Computed values

DFT (LDA) run on HfGeSi2O8 (I-4m2), at the lattice parameters of HfSnSi2O8 finished: hole effective mass (harmonic mean over directions) = 2.334 m_0
DFT-PBEsol run on ScSi2TaO8 (I-4m2), +1.5% biaxial strain parallel to (110), zero out-of-plane strain (remark: doubtful) finished: hole effective mass (harmonic mean over directions) = 2.525 m_0
r2SCAN+rVV10 run on ordered Sc0.5Al0.5N (R-3m), (10-10) in-plane biaxial strain of +1% finished: hole effective mass (harmonic mean over directions) = 0.489 m_0
DFT-PBEsol run on Y2GeTiO6 (R32) finished: hole effective mass (harmonic mean over directions) = 2.409 m_0
r2SCAN+D3(BJ) run on Sn3N4 (I-43d) (remark: doubtful) finished: hole effective mass (harmonic mean over directions) = 1.327 m_0
DFT (r2SCAN) run on SrC2N2S2 (C2/c), (001) in-plane biaxial strain of -1% (remark: doubtful) finished: hole effective mass (harmonic mean over directions) = 1.810 m_0
mBJ run on Pb2HfTiO6 (P4mm) finished: hole effective mass (harmonic mean over directions) = 0.657 m_0
DFT (r2SCAN) run on α-silicon nitride (P31c), (11-20) in-plane biaxial strain of +1% finished: hole effective mass (harmonic mean over directions) = 1.439 m_0
GLLB-SC run on Ba2ZrTiO6 (P4/mmm) (remark: doubtful) finished: hole effective mass (harmonic mean over directions) = 1.752 m_0
DFT-PBEsol run on Sr2HfPbO6 (Pmm2) finished: hole effective mass (harmonic mean over directions) = 1.374 m_0
revTPSS run on YLuSi2O7 (C2/m) (remark: doubtful) finished: hole effective mass (harmonic mean over directions) = 2.598 m_0
DFT-PBE run on ScGaAl2N4 (Cm), at 7.5 GPa finished: hole effective mass (harmonic mean over directions) = 2.021 m_0
r2SCAN+D3(BJ) run on ordered InSe0.5S0.5, 2D slab (remark: doubtful) finished: hole effective mass (harmonic mean over directions) = 8.389 m_0
WC run on VCoSi (F-43m), -3% biaxial strain parallel to (001), zero out-of-plane strain finished: hole effective mass (harmonic mean over directions) = 0.618 m_0
DFT-PBEsol run on Cd4ZnS3Se2 (R3m), +2.4% biaxial strain parallel to (0001), zero out-of-plane strain finished: hole effective mass (harmonic mean over directions) = 0.226 m_0, E_strained − E_unstrained = 10.04 meV per atom, mean in-plane stress σ_∥ (positive = tensile) = 2.824 GPa
DFT (r2SCAN) run on geikielite (magnesium titanate) (remark: doubtful) finished: hole effective mass (harmonic mean over directions) = 2.462 m_0
RPBE run on MgCdSnGeO6 (R3), -2% strain applied along the [1-100] axis finished: hole effective mass (harmonic mean over directions) = 1.931 m_0
DFT-PBE run on CaZnCd2F8 (Immm) (remark: doubtful) finished: hole effective mass (harmonic mean over directions) = 1.947 m_0
PBE+D3(BJ) run on SnGe3Si2N8 (Pm), +2.4% strain along the [100] axis, no transverse cell relaxation (remark: doubtful) finished: hole effective mass (harmonic mean over directions) = 1.772 m_0
DFT (r2SCAN) run on ordered GeS0.25Se1.75 (C2), (010) in-plane biaxial strain of +0.5% finished: hole effective mass (harmonic mean over directions) = 0.540 m_0, E_strained − E_unstrained = 0.235 meV per atom, mean in-plane stress σ_∥ (positive = tensile) = 0.264 GPa
DFT-PBEsol run on GaAl2As3 (Imm2) finished: hole effective mass (harmonic mean over directions) = 0.183 m_0
DFT (r2SCAN) run on cubic perovskite RbPbCl3 (Pm-3m) finished: hole effective mass (harmonic mean over directions) = 0.208 m_0
mBJ run on Ge2ZrO6 (Immm) finished: hole effective mass (harmonic mean over directions) = 1.621 m_0
DFT-PBEsol run on Y6ScInN8 (C2/m), +4.5% strain along the [100] axis, no transverse cell relaxation finished: hole effective mass (harmonic mean over directions) = 0.498 m_0, E_strained − E_unstrained = 27.80 meV per atom, axial stress under uniaxial loading (tensile positive) = 14.38 GPa
TPSS run on ordered In0.75Al0.25N (Cm), (001) in-plane biaxial strain of -0.75% (remark: doubtful: the gap is so narrow that the bands may be inverted) finished: hole effective mass (harmonic mean over directions) = 0.121 m_0
GLLB-SC run on SbNbC2, 2D slab, in-plane uniaxial ε = -2.4%, ⊥ shortest lattice translation finished: hole effective mass (harmonic mean over directions) = 0.653 m_0
revTPSS run on hafnium germanate (HfGeO4) (P-4m2), at 3 GPa (remark: doubtful) finished: hole effective mass (harmonic mean over directions) = 1.470 m_0
DFT (LDA) run on BaSrZr2O6 (Pmm2), -1.2% strain applied along the [001] axis (remark: doubtful: the cell's symmetry or starting geometry may have kept it from a lower structure) finished: hole effective mass (harmonic mean over directions) = 1.208 m_0, E_strained − E_unstrained = 2.131 meV per atom, axial stress under uniaxial loading (tensile positive) = -2.624 GPa
DFT-PBE run on ordered Ge0.5Si0.5O2 (P21/c), -1% strain applied along the [001] axis finished: hole effective mass (harmonic mean over directions) = 1.329 m_0, E_strained − E_unstrained = 0.947 meV per atom, axial stress under uniaxial loading (tensile positive) = -3.122 GPa
DFT-PBE run on ordered MoS1.5Te0.5, 2D slab finished: hole effective mass (harmonic mean over directions) = 4.085 m_0
r2SCAN+D3(BJ) run on AlB7N8 (Fmm2), at 1 GPa finished: hole effective mass (harmonic mean over directions) = 1.307 m_0
vdW-DF2 run on SnWO5 (Pmn21) finished: hole effective mass (harmonic mean over directions) = 2.654 m_0